DFT results

TiNb2Si2 (P4/mbm), (101) face, thickness t = 9.2 Å by DFT (PBEsol) -> density of states within about 0.2 eV of the Fermi level 0.572 states/eV per atom
HfNb4N5 (I4/m), (100) face, thickness t = 10.5 Å by hybrid DFT (HSE06) -> calculated band gap 0.00 eV
Sc10Ge3Te3 (P31m), As on the Ge site, sublattice concentration 1/9 by DFT (r2SCAN) -> density of states within about 0.4 eV of the Fermi level 0.750 states/eV per atom
Tl2VF6 (Fm-3m), neutral Tl-on-vanadium antisite, calculated in a cell of 36 atoms by PBEsol+DMFT -> largest lasting moment of a d shell in the paramagnet 0.856 μB, largest instantaneous moment of a d shell 1.419 μB
Zr4NO (I41md) by vdW-DF3-opt2 -> density of states within about 0.4 eV of the Fermi level 0.498 states/eV per atom
NaCaCoH6 (F-43m), (110) face, thickness t = 9.8 Å by DFT (r2SCAN) -> ionization potential 4.94 eV
MnSeTe (P3m1), two-dimensional crystal, 1-layer-thick film by SCAN+rVV10 -> net magnetic moment 1.03 μB per atom
rock-salt GaP, (001) face, thickness t = 7.6 Å by DFT (r2SCAN) -> surface energy 0.52 J/m² [lab value: GaP (F-43m): surface energy 2.6 J/m² (single crystal, (100) face, indentation bend fracture)]
CsKPt2O4 (Pm), Sr substituting for Cs, 1 in 4 by hybrid DFT (HSE06) (remark: doubtful: the cells may differ in a second way, such as a distortion that only some of them made, so their differences needn't come from the stated change) -> density of states within about 0.4 eV of the Fermi level 0.286 states/eV per atom
In3AlAsSb3 (P3m1) by MS-PBEl -> density of states within about 0.4 eV of the Fermi level 0.051 states/eV per atom
NaC4N3 (P-1), B on the C site (site 2 of 4), 6.25% B doping by DFT (r2SCAN) -> lattice constant a 3.652 Å, lattice constant b 7.771 Å, lattice constant c 9.335 Å, mean distance from the doped site to its nearest neighbour 1.278 Å, change in volume per atom 1.619 %
Rh6SnSb (Fm-3m), As on the Sn site, sublattice concentration 1/4 by DFT (PBEsol) -> substitution energy 0.25 eV